| formula | symmetry | functional | result | experimental value |
|---|---|---|---|---|
| Rb2KTl3Cl6 | C2/m, no. 12 | r2SCAN+rVV10 | distance between the nearest potassium and chlorine atoms 3.10 angstrom; distance between the nearest thallium and chlorine atoms 3.15 angstrom; distance between the nearest rubidium and chlorine atoms 3.22 angstrom | - |
| Mg3Pt12Sn | P4/mmm | DFT (r2SCAN) | D(E_F) 0.79 per eV per atom | - |
| NdFe3(BO3)4 | R32 | r2SCAN+U | bulk modulus B_0 178 GPa | - |
| Ta3RuRh2 | Imma, no. 74 | DFT (r2SCAN) | distance between the nearest tantalum and ruthenium atoms 2.72 angstrom; distance between the nearest tantalum and rhodium atoms 2.75 angstrom | - |
| Hf2CrFe3 | R-3m | DFT (r2SCAN) | formation energy -0.1 eV per atom | - |
| SrCaZnP2 | Cmc21 | hybrid DFT (HSE06) | calculated band-gap energy 1.0 eV | - |
| BaCu5GaP2 | P4/mmm, no. 123 | DFT (r2SCAN) | V_zz at the Ba nucleus -5.18 ×10²¹ V/m²; quadrupole asymmetry parameter for barium 0.00; magnitude of C_Q(Ba) 29.5 MHz; position of the highest-frequency peak in the barium NQR spectrum 14.8 MHz; V_zz at the P nucleus 4.11 ×10²¹ V/m²; quadrupole asymmetry parameter for phosphorus 0.00 | - |
| C15H14N2OSe | P-1 | hybrid DFT (HSE06) | calculated smallest valence-to-conduction band separation at the same k-point 2.64 eV; calculated E_g^SOC 2.56 eV | - |
| Ca2Pt2InGa3 | Cm, no. 8 | DFT (r2SCAN) | avg. Bader charge (Ca) 1.39 e; avg. Bader charge (Pt) -1.58 e; avg. Bader charge (In) 0.11 e; avg. Bader charge (Ga) 0.08 e | - |
| SrMgAl | C2/m, no. 12 | DFT (r2SCAN) | stiffness coefficient c11 62.4 GPa; stiffness coefficient c12 17.0 GPa; stiffness coefficient c13 19.5 GPa; stiffness coefficient c22 73.9 GPa; stiffness coefficient c23 29.2 GPa; stiffness coefficient c33 40.2 GPa | - |
| Ba2Au6InGe | C2/m, no. 12 | DFT (r2SCAN) | ρλ product along the least favorable axis 38.8 ×10⁻¹⁶ Ω m² | - |
| Mn3AlC | Pm-3m, no. 221 | DFT (r2SCAN) | max. atomic-sphere spin moment m_s 2.96 Bohr magnetons | ordered moment = 1.25 μB (perovskite type, for Mn) |